Calculated properties

- diamond cubic elemental silicon, Se_Si defect, defect charge of +2: r²SCAN Se self-force constant (same in all directions) 7.8 eV/Å²